First-principles data

crystal & space group & system & theory & remark & result \\
\hline
amorphous mixed oxide of indium, gallium and zinc in the atomic proportions 1:1:2 & - & In atom (bonded to 5 O; 3.33 Å from the defect) at interstitial H (charge -1; as a hydroxyl; nearest metals In at 2.5 Å, In at 2.6 Å, Zn at 2.6 Å, Zn at 2.8 Å and In at 2.9 Å) & HSE06 on r2SCAN geometries & such values missed their lab check, which had only other elements; a learned potential made the glass; metals trap two of the electrons, and in HSE06 such forms are almost never as stable as charge +1 & C_Q(¹¹⁵In) -233 MHz \\
amorphous InGaZnO4 of low density (5.24 g/cm³) & - & In atom (with a share of the trapped electrons; neighbours O at 2.10, 2.12 and 2.15 Å; nearest metal Ga at 2.60 Å; 4.62 Å from the defect) at interstitial H (charge -1; as a hydroxyl; nearest metals Ga at 2.5 Å, In at 2.6 Å, In at 2.8 Å, In at 2.8 Å and In at 3.1 Å) & r²SCAN & such values missed their lab check, which had only other elements; a learned potential made the glass; metals trap two of the electrons, and in HSE06 such forms are almost never as stable as charge +1 & C_Q(¹¹⁵In) -329 MHz; asymmetry η_Q of the quadrupole coupling tensor 0.82 \\
gaseous TaCl3(OEt) & - & name: trichloro(ethoxo)tantalum & ωB97X-D3(BJ) & - & Hirshfeld charge on Ta 0.60 e; Hirshfeld net atomic charge on each chlorine -0.18 e; partial charge of the coordinated ethoxy group in the Hirshfeld scheme -0.06 e; Hirshfeld spin on Ta 0.79; Hirshfeld atomic spin population of each Cl 0.05; Hirshfeld (stockholder) spin population on the OCH₂CH₃ ligand 0.04 \\
cubic tantalum monocarbide & - & - & RPBE & not checked against measurements & Fermi surface area (both spin channels included) 43.0 Å⁻²; average Fermi velocity 9.55 ×10⁵ m/s; density of states at the Fermi level 0.321 states/(eV atom) \\
SiGe (F-43m) with Sb on 1.56% of the Ge sites (3.7×10²⁰ cm⁻³) & - & ordered alloy, periodic array of neutral dopants, at the undoped r2SCAN lattice, no spin-orbit coupling & r²SCAN & not checked against measurements & conduction band energy at the L point with respect to the CBM in the pristine host 0.421 eV; change in L-valley energy upon doping, measured from the conduction band edge 0.003 eV \\
Σ5 (430)/(100)[001] asymmetric tilt grain boundary in rock-salt TiN & - & - & RPBE & not checked against measurements & work of separation 1.47 J/m² \\
fragmentation of gaseous MoO⁺ to Mo⁺ and neutral O & - & - & ωB97M-V//ωB97X-D3(BJ) & not checked against measurements; a ground state's spin is unsure & ΔE of dissociation at 0 K 4.55 eV \\
first transition state (TS1) for H2PO4⁻ attack on Sn(OH)3-OSn(OH)3 (a cluster representing SnO2) leading to Sn–O bond rupture in water & - & 3 further explicit waters, etchant at 1 mol/L, a path on which the metal first binds the new group; at this point: Sn-O forms & B3LYP-D4/C-PCM & - & Sn–O distance to the leaving group 2.059 Å; imaginary frequency (absolute value) 64 cm⁻¹; length of the forming Sn–O bond 2.918 Å; attack angle relative to the bond to the leaving group 72 degrees \\
CH3CH2OH* + N(CH3)2* → HN(CH3)2* + CH3CH2O* on Mo(110) & - & - & rev-vdW-DF2 & this method missed its lab check & reaction barrier referenced to the separately adsorbed reactants 0.44 eV \\
cyclic CH2CH2CH2CH2CH2CH adsorbed on the Co(0001) surface & - & - & optB88-vdW//rev-vdW-DF2 & the same calculation in rev-vdW-DF2 missed its lab check & E_f (vs. CH4(g), H2(g)) 4.03 eV \\
gas-phase dissociative ionization e⁻ + AlH(NEtMe2) → AlH⁺ + NEtMe2 + 2 e⁻ & - & - & ωB97M-V//ωB97X-D3(BJ) & not checked against measurements & thermochemical onset at 0 K 8.89 eV \\
wurtzite Al0.83Sc0.17N with Gd on 4.17% of the cation sites & - & stress-free, one quasi-random Al38Sc8Gd2N48 cell, single domain & r2SCAN+rVV10 & - & clamped-ion piezoelectric constant e33 -0.51 C/m2; e33 (internal-strain contribution) 2.42 C/m2; clamped-ion elastic constant C33 401 GPa \\
AlHCl2(ads) on Ni(111) & - & - & detailed balance with unit sticking on optB88-vdW//rev-vdW-DF2 & the same calculation in rev-vdW-DF2 missed its lab check on binding energies; some starts fell apart, so it may be short-lived & log10 of the thermal desorption rate constant k_des in s⁻¹ at 200 °C -1.3; log10 of the thermal desorption rate constant k_des in s⁻¹ at 300 °C 1.7; log10 of the thermal desorption rate constant k_des in s⁻¹ at 400 °C 3.8 \\
FeB-type hafnium monosilicide & Pnma & - & rev-vdW-DF2 & - & ΔH_f(298 K), harmonic approximation -0.797 eV atom⁻¹ \\
the gas-phase dissociation HN3 → NNN + H & - & parent molecule: hydrazoic acid & CCSD(T)//ωB97X-D3(BJ) & not checked against measurements & ΔE_diss(0 K) 3.80 eV \\
B2 ScZn & Pm-3m & r2SCAN structure & PBEsol + Boltzmann transport with a constant relaxation time & the same calculation in r2SCAN missed its lab check on Hall coefficients for a constant mean free path; the mean Hall coefficient's sign depends on the scattering that is assumed & 295 K ordinary Hall coeff. (low field, − for electrons, + for holes) 1.44 ×10⁻¹⁰ m³/C \\
gaseous SrCl2 & - & name: strontium dichloride & ωB97M-V without VV10//ωB97X-D3(BJ) & - & net dipole moment 4.27 D \\
gaseous GeHCl2⁺ & - & singlet, cation of: dichlorogermyl radical & ωB97X-D3(BJ) & - & Hirshfeld charge on Ge 0.74 e; Hirshfeld charge on H 0.07 e; Hirshfeld net atomic charge on each chlorine 0.10 e \\
hydroxylated anatase TiO2 (001) facet with 4.7 singly coordinated OH groups per nm² & - & O atom (in C9H21O6Ti; bonded to H and O; donating an H bond to O) of the adsorbed product of the step O-Ti(OiPr)3* + O3 → O-Ti(OiPr)2(OCMe2-OOOH)* (earlier: Ti(OiPr)4 binds at O-H and loses OiPr as iPrOH), coverage 0.78 per nm² & r2SCAN ΔSCF on r2SCAN+rVV10 geometries & its lab check passed, but had no case like this; the real surface's full reconstruction is left out; the product may have lower forms; less sure, as electrons probably drifted into a level that the hole pulls down & O 1s core-level binding energy (CLBE, from the surface's pre-adsorption vacuum level, aligned to one measured peak) 539.10 eV; O 1s CLS relative to the substrate component 3.45 eV; final-state contribution to the O 1s core-level shift relative to the substrate peak 1.97 eV \\
amorphous Si3N4 with 4.3×10¹⁴ cm⁻² NH2 and 4.3×10¹⁴ cm⁻² NH & - & dicarbonyl(cyclopentadienyl)(ethyl)ruthenium adsorbed on a full inhibitor layer of acetic acid (bound by AcOH + NH2* → C2H3O2* + NH3; 4.3 per nm²), less one molecule per cell,, 1.16 nm² cell, gas at 10 Pa & transition-state theory on r2SCAN+rVV10 & not checked against measurements; one patch of a glass that a learned potential made; the slab has a lower form; with estimated vibrations & lg θ_eq for molecular adsorption at 250 °C, with no reactions considered -6.6 \\
amorphous mixed oxide of indium, gallium and zinc in the atomic proportions 3:2:1 & - & In atom (neighbours O at 2.12, 2.16, 2.16 and 2.22 Å; H at 1.79 Å; nearest metal In at 3.23 Å; 1.79 Å from the defect) at an O vacancy holding one H (charge -1; as H on metal; the missing O was bonded to 2 In, 1 Ga and 1 Zn; nearest metals Ga at 2.1 Å, In at 2.1 Å, Zn at 2.4 Å, In at 2.5 Å and In at 3.6 Å) & r²SCAN & such values missed their lab check, which had only other elements; a learned potential made the glass; metals trap two of the electrons, and in HSE06 such forms are almost never as stable as charge +1; includes a lasting rearrangement of the glass & C_Q(¹¹⁵In) 375 MHz; asymmetry η_Q of the quadrupole coupling tensor 0.52 \\
m-hafnia & - & complex formed by substitutional magnesium on the hafnium site and the oxygen vacancy (MgHf–VO), charge +1, spin 1/2, on the O site with 3 Hf at a mean 2.08 Å, about C1 symmetry, nucleus: O with 2 Hf at 2.00 to 2.10 Å and 1 Mg at 2.11 Å, 2.57 Å from the atom with the most spin & r2SCAN on HSE06 geometries & this charge is never the stable one & ¹⁷O nuclear quadrupole coupling e²Qq/h 2.00 MHz; spin density integrated over the atom's Voronoi cell 0.105 electrons \\
clean Ir(111) surface & - & surface Ir atom (bonded to 9 Ir, and to Cl and Ti of the adsorbate; 0.1 Å above the adsorbate-free surface's top heavy atom) beside intact adsorbed TiCl4, coverage 0.98 per nm² & r2SCAN on r2SCAN+rVV10 geometries & - & net Bader charge of the iridium atom in the ground state 0.01 e; Q_Bader of Ir (final state, incl. core-hole charge) -0.14 e \\
tetragonal HfO2 (P42/nmc) whose cation sites are 6.25% Gd and 3.12% Ti and whose O sites are 1.56% vacant for charge compensation & - & stress-free, one quasi-random Hf29Gd2TiO63 cell & GGA-PBEsol & the same calculation in r2SCAN+rVV10 missed its lab check & ΔE vs. Pca2_1 20.2 meV per formula unit \\